Simulation summary

We ran LAK on r²SCAN geometries on an In atom (bonded to 6 O; 3.85 Å from the defect) at an O vacancy (charge +2; the missing O was bonded to 3 In and 1 Zn; nearest metals In at 2.2 Å, Zn at 2.3 Å, In at 2.4 Å, In at 2.6 Å and Ga at 3.1 Å) in amorphous InGaZnO4 (remark: such values missed their lab check, which had only other elements; a learned potential made the glass) and found that its ¹¹⁵In quadrupolar coupling constant C_Q is 299 MHz.